{"formula": "Au2PdIn", "sg": "No. 139", "xc": "DFT-HSE06", "bulk modulus [GPa]": 132}
{"formula": "Sc4ZnC2Pb", "sg": "No. 187", "xc": "DFT-PBEsol", "bulk modulus [GPa]": 86}